First-principles data

We ran harmonic transition-state theory on RPBE//rev-vdW-DF2 on the reaction SiI3CH3* → SiI2CH3* + I* on Mo/Si-terminated tetragonal MoSi2(110) (remark: the saddle has no imaginary mode on a rigid slab; the barrier may be too low, as DFT didn't follow the whole path; an earlier saddle may be higher) and found that its log₁₀ of the forward rate constant kf (s⁻¹) at 200 °C is 9.4, its log₁₀ of the forward rate constant kf (s⁻¹) at 300 °C is 10.0, its log₁₀ of the forward rate constant kf (s⁻¹) at 400 °C is 10.4, its log10 of the backward rate constant in site⁻¹ s⁻¹ at 300 °C and unit coverages is 2.7 and its log10 of the reactive uptake coefficient per gas-surface collision at T = 300 °C is 0.0. We ran ωB97M-V/SMD//B3LYP-D4 on the first intermediate for Si-O bond breaking with aqueous HF2⁻ as the etching species (SiO2 represented by the SiF3-OSi(OH)3 cluster) (no further explicit waters, etchant at 1 mol/L, associative path; at this point: adduct) and found that its Wiberg bond index (WBI) for the Si-O bond to the departing group is 0.67, its central Si atomic charge (IAO) is 2.06 e and its IAO charge on the leaving O is -1.03 e. When Bi on Si's site next to interstitial C in diamond cubic Si (Fd-3m) (net spin 1 μB at charge 0 and 0 μB at charge -1) is calculated with r2SCAN (remark: such barriers missed their lab check, and real ones can be far lower), the classical e⁻ capture barrier (CCD curve crossing, q_initial = 0) is 0.08 eV, the non-radiative electron-capture barrier by Marcus theory, starting from charge state 0 is 0.07 eV and the hole capture barrier from Marcus theory (initial charge state -1) is 0.73 eV. We ran PBEsol on rescaled r²SCAN geometries on a free-standing 1.97 nm diameter [111] nanowire of Ta (Im-3m) (48 atoms per repeat) (remark: this method missed its lab check on elements' work functions) and found that its Φ is 4.52 eV. We ran rev-vdW-DF2 on the reaction Ir(EtCp)(cod)* + H* → Ir(cod)* + EtCpH* on Ir(211) (EtCpH: 1-ethylcyclopentadiene, cod: 1,5-cyclooctadiene) (remark: this method missed its lab check; an adsorbate's ring lies on the surface, and has nearly left its metal; the saddle is only one stage's, and another may be higher; the barrier may be far too high, as the path may not begin at the reactant's lowest pose; DFT didn't follow the whole path) and found that its Ea relative to separately adsorbed reactants is 1.46 eV. When a nearest-neighbor P_{Si}–C_{N} pair in sinoite (Si2N2O) (charge +1, spin 1/2, about C1 symmetry, nucleus: Si with 1 O at 1.62 Å, 2 N at 1.71 to 1.72 Å and 1 C at 1.83 Å, 1.83 Å from the atom with the most spin, mean of 2 alike) is calculated with HSE06 (remark: the isotropic part lacks core polarization), the ²⁹Si isotropic hf coupling (Axx + Ayy + Azz)/3 is 33.6 MHz and the anisotropic ²⁹Si hyperfine constant b (A∥ = a + 2b) is 0.91 MHz. When a free-standing 1.13 nm thick (100) film of HfN (Fm-3m) (5 atomic layers, 300 K, current along [001]) is calculated with PBEsol on rescaled r²SCAN geometries (remark: not checked against measurements), the width-normalised Sharvin conductance GSh/W is 13.2 G₀/nm, the ballistic Landauer conductance per cross-sectional area G/A is 0.910 ×10¹⁵ S/m², the ratio of ballistic conductance per cross-sectional area to that of the bulk is 0.844 and the electrical conductivity normalized to the bulk value for the same constant relaxation time is 0.711. When Hf0.25Zr0.75O2 + 6.25 at.% Ti (cation basis), orthorhombic Pbca, antipolar (stress-free, one quasi-random Zr23Hf7Ti2O64 cell) is calculated with r²SCAN+rVV10, the unit-cell volume per cation site is 33.11 Å³. When a surface Ge atom (bonded to 3 Ge, and to Al of the adsorbate; 0.3 Å below the adsorbate-free surface's top heavy atom) beside reacted AlEt3 (split into C4H10Al (on Ge) and C2H5 (on Ge)) on unpassivated germanium (100) in the p(2×2) tilted-dimer structure (coverage 0.78 per nm²) is calculated with r²SCAN on r²SCAN+rVV10 geometries (remark: other products may be lower), the ground-state partial charge on Ge from Bader analysis is -0.54 e and the Bader charge on Ge in the core-hole state, including the charge of the hole is -0.76 e. When perovskite-type CaTiO3 containing 2 K on Ca sites and 2 Ta on Ti sites per 8 formula units (one quasi-random cell, stress-free, space group Cc, pseudocubic axes a ≤ b ≤ c) is calculated with r²SCAN+rVV10 (remark: not checked against measurements), the lattice parameter along the a axis is 3.859 Å, the b lattice parameter is 3.859 Å, the cell parameter along the c axis is 3.878 Å and the cell volume divided by the number of formula units is 57.75 Å³. We ran binary-encounter-Bethe (BEB) theory on G0W0 levels//ωB97X-D3(BJ) on gaseous Zr(O)H (name: hydridooxozirconium) (remark: not checked against measurements) and found that its electron-impact TICS at 8 eV is 0.207 Å², its electron-impact TICS at 10 eV is 0.605 Å², its electron-impact TICS at 12 eV is 1.31 Å², its electron-impact TICS at 15 eV is 2.73 Å², its electron-impact TICS at 20 eV is 4.49 Å² and its electron-impact TICS at 30 eV is 6.38 Å². We ran HSE06+D3(BJ) on a Se vacancy with added 2 H near the interface of amorphous Al2O3 on monolayer WSe2 (1.6 Å into the monolayer WSe2 from interface 1) (remark: one site in one model; includes a wider rearrangement of the stack; not checked against measurements) and found that its energy released on binding 2 free H atoms at constant charge 0 is 5.42 eV, its energy released on binding 2 free H atoms at constant charge -1 is 5.44 eV, its energy released on binding 2 free H atoms at constant charge -2 is 5.81 eV, its binding energy (positive if bound) relative to 2 free H atoms (Fermi level at the VBM of monolayer WSe2) is 6.85 eV, its binding energy (positive if bound) relative to 2 free H atoms (Fermi level at mid-gap of monolayer WSe2) is 5.61 eV and its binding energy (positive if bound) relative to 2 free H atoms (Fermi level at the CBM of monolayer WSe2) is 5.70 eV. When the product complex of the gas-phase protolysis WH(O)2Cl + H2 → WH2(O)2 + HCl (singlet) is calculated with ωB97X-D3(BJ), the ΔS with respect to the free reactants at 298 K and 1 bar is -104.6 J/(mol K) and the net charge of the first reactant fragment from Hirshfeld population analysis is -0.06 e. When a nearest-neighbor O_{i}–H_{i} pair in baddeleyite-type HfO2 (net spin 1 μB at charge 0 and 0 μB at charge -1) is calculated with DD-r²SCAN (remark: one charge is never the lowest (negative U); such values missed their lab check), the Eem for electron capture at q = 0 (vertical, if radiative) is 2.70 eV and the vertical optical ionization energy, electron to the conduction band, initial charge state -1 is 6.02 eV. We ran r2SCAN on the point defect Al_{C} in diamond (C) (net spin 1 μB at charge 0 and 0 μB at charge -1) (remark: from an extrapolated curve; such values missed their lab check) and found that its E(q = 0, Req of q = -1) − E(q = 0, Req of q = 0) is 0.07 eV and its SHR in charge state 0, from the geometry of charge state -1 is 0.67. When a Ga atom (bonded to 5 O; 3.82 Å from the defect) at interstitial H (charge -1; as a hydroxyl; nearest metals Ga at 2.4 Å, Ga at 2.4 Å, Ga at 2.9 Å, Ga at 3.3 Å and Ga at 3.4 Å) in non-crystalline Ga2O3 is calculated with r2SCAN (remark: not checked against measurements; a learned potential made the glass; metals trap two of the electrons; includes a lasting rearrangement of the glass; without the cell's charged background, about 0.2 eV higher per unit of positive charge; with the core hole its sign may differ), the initial-state chemical shift of the Ga 1s binding energy from its mean in the defect-free film is 0.06 eV and the Ga 1s binding energy shift without final-state effects, relative to the same atom in the absence of the defect is -0.15 eV. When an ordered monolayer of the alcohol C10H5F17O (R-OH → RO* + ½ H2, R = 1H,1H,2H,2H-perfluorodecyl) on clean Cu(100) single-crystal surface (3.16 molecules per nm², 1 per cell) is calculated with r²SCAN+rVV10 on rev-vdW-DF2 geometries (remark: this kind of calculation missed its lab check; such changes were mostly too negative), the work function change upon coating is 0.50 eV. We ran G0W0@ωB97X-D3(BJ)//ωB97X-D3(BJ) on gaseous SnF4(PMe3) (name: tetrafluoro(trimethylphosphine)tin) (remark: not checked against measurements) and found that its binding energy of occupied level 14 counted down from the HOMO, degenerate levels counted once is 24.0 eV, its binding energy of occupied level 15 counted down from the HOMO, degenerate levels counted once is 25.9 eV, its binding energy of occupied level 16 counted down from the HOMO, degenerate levels counted once is 34.8 eV and its binding energy of occupied level 17 counted down from the HOMO, degenerate levels counted once is 35.4 eV. We ran r2SCAN on a nearest-neighbor Ti_{Hf}–Si_{Hf} pair in zircon-type HfSiO4 (charge 0, atom: Ti with 8 O at 1.86 to 2.69 Å, part of the defect) and found that its ground-state q_Bader(Ti) is 2.39 e. We ran HSE06+D3(BJ) on a near-interface O vacancy complexed with 2 H atoms at a-Al2O3/monolayer MoS2 (1.5 Å into the amorphous Al2O3 from interface 1) (remark: one site in one model; one charge is only metastable; includes a wider rearrangement of the stack; the defect moves or rebonds away from this site; this method missed its lab check) and found that its Et − EV (+2/0, ML MoS2) is 2.16 eV. We ran rev-vdW-DF2 on the reaction Ru(acac)2(CO)2* → Ru(acac)2(CO)* + CO* on Al-terminated RuAl(100) precovered with 1.9 CH3CH(CH2)CH3 per nm² (1.61 nm² cell, acac: acetylacetonate) and found that its Ru–C distance in the transition state, breaking bond is 2.74 Å, its TS imaginary mode frequency with a frozen slab (absolute value) is 74 cm⁻¹, its net Bader charge on the adsorbate in the activated complex is -4.06 e and its E_ZPE(TS) − E_ZPE(IS) is 0.00 eV. We ran r²SCAN ΔSCF on r²SCAN+rVV10 geometries on a Cl atom (in ClH2Si; bonded to Si) of the adsorbed product of the step SiH2Cl2 → SiH2Cl* + Cl* on uncovered (111) face of gold (coverage 0.86 per nm²) (remark: not checked against measurements; the real surface's full reconstruction is left out; the product may have lower forms) and found that its Cl 2p3/2 binding energy shift relative to Cl bonded to Si in gas-phase SiH2Cl2 (work function of the adsorbate-free surface added) is -2.53 eV, its Cl 2p3/2 BE shift, initial-state part (adsorbate-free surface WF added, reference: Cl bonded to Si in gas-phase SiH2Cl2) is -0.12 eV and its Cl 2p3/2 BE shift due to final-state effects, referenced to Cl bound to Si in SiH2Cl2 vapor (WF of the adsorbate-free surface added to the BE) is -2.41 eV. When CoSi (No. 198) (B20 structure, in tension along [100], other stresses relaxed) is calculated with PBEsol, the Cauchy stress at 30% tensile strain is 24.0 GPa. When H3PO4-induced splitting of TiF3-OTi(OH)3 (TiO2 model cluster) at its Ti–O bond under aqueous conditions (3 further explicit waters, etchant at 1 mol/L, a path on which the metal first binds the new group) is calculated with ωB97M-V/SMD//B3LYP-D4 (remark: this method missed its lab check; the metal has fewer neighbors than in many solids, so may react far more easily than its film; the metal may hold too few waters; ωB97M-V's barriers on metals are below measured ones; forms with a further bridge, which can be much lower, were left out), the activation free energy at 25 °C (largest rise from the reactants or any earlier minimum) is 50.3 kJ mol⁻¹ and the log₁₀(k_TST/s⁻¹) per bond (25 °C, [etchant] = 1 M) is 4.0. We ran LAK ΔSCF on r²SCAN geometries on a Ga atom (neighbours O at 1.84, 1.85 and 1.97 Å; H at 1.56 Å; nearest metal Zn at 3.06 Å; 1.56 Å from the defect) at interstitial H (charge -1; as H on metal; nearest metals Ga at 1.6 Å, Ga at 2.0 Å, Ga at 2.5 Å, Ga at 3.1 Å and Zn at 3.4 Å) in amorphous Ga-Zn oxide (Ga:Zn = 2:1) (remark: not checked against measurements; a learned potential made the glass; usually not the lowest form at this charge; without the cell's charged background, about 0.2 eV higher per unit of positive charge) and found that its Ga 2p core-level binding energy shift relative to the Ga average in the defect-free film is 0.27 eV. We ran HSE06 on a nearest-neighbor Zr_{Al}–Ca_{Al} pair in α-Al2O3 (charge -1, spin 1/2, about C3 symmetry, nucleus: O with 4 Al at 1.83 to 1.99 Å, 4.36 Å from the atom with the most spin, mean of 3 alike) and found that its isotropic ¹⁷O HFCC is -1.36 MHz, its ¹⁷O anisotropic HFCC A_aniso (A∥ = A_iso + 2A_aniso) is -0.23 MHz, its electric quadrupole interaction constant eQV_zz/h of O-17 is 2.14 MHz, its asymmetry parameter of the electric-field-gradient (EFG) tensor is 0.22 and its atomic spin population (Voronoi partitioning) is 0.001 electrons. When a Pca2_1 ZrO2 (011) slab in vacuum (8 cation layers) (polar axis c, at -1.5% biaxial strain, bare) is calculated with one-shot HSE06 on r²SCAN+rVV10 orbitals and geometries (remark: not checked against measurements), the relative energy of the identically strained bulk counterpart (unstrained monoclinic P21/c bulk taken as zero) is 76.9 meV per cation. When a Ga vacancy near the SiO2/GaN(1-100) interface (4.3 Å into the GaN from interface 2, at a site bonded to 4 N) is calculated with HSE06 (remark: one site in one model; a metastable level; the defect moves or rebonds away from this site; not converged with the cell's size; this method missed its lab check), the defect level (+2/+1) above EV of a-SiO2 is 2.16 eV and the EC − Et (+2/+1, a-SiO2) is 5.31 eV. When an O atom (bonded to 1 In and 3 Zn at 1.96 to 2.10 Å) in amorphous 2:1:2 indium-gallium-zinc oxide (defect-free, quenched sample 6) is calculated with r2SCAN (remark: such values missed their lab check; a learned potential made the glass), the oxygen-17 quadrupolar coupling C_Q is 2.69 MHz and the EFG tensor asymmetry is 0.45. When a Hf atom (bonded to 5 O at 1.93 to 2.11 Å; 2.2 Å from the defect's centre; 4.1 Å into the amorphous Hf0.5Zr0.5O2 from the SiO2/Hf0.5Zr0.5O2 interface nearest the channel's lower face) at an O vacancy (charge +2; 2.8 Å into the amorphous Hf0.5Zr0.5O2 from the SiO2/Hf0.5Zr0.5O2 interface nearest the channel's lower face) in a stack of (001) silicon with Hf0.5Zr0.5O2 over an interlayer of SiO2 is calculated with HSE06 (remark: one small model of the interface; atoms move off their sites; the defect has rebonded away from its first site), the IAO partial charge on Hf in the ground state is 1.53 e. When the point defect Ag_{i} in bixbyite Sc2O3 is calculated with HSE06 (remark: a lower state may be missing; less sure for a partly filled d or f shell; the host's gap may be too narrow; this method missed its lab check), the trap level Et − Ev (+3/+2) is 0.63 eV, the trap depth Ec − Et (+3/+2) is 5.08 eV, the trap level Et − Ev (+2/+1) is 1.01 eV and the trap depth Ec − Et (+2/+1) is 4.71 eV. We ran ωB97X-D3(BJ) on the ligand-exchange pathway from ZrCl4 + BBr3 to ZrBrCl3 + BBr2Cl in the gas phase and found that its relative entropy ΔS of the singlet TS in step 1 of 2 at 298 K and 1 bar (separated reactants as zero) is -160.2 J/(mol K) and its ZPE(TS) − ΣZPE(separated reactants) for step 1 of 2 on the singlet path is 0.5 kJ mol⁻¹.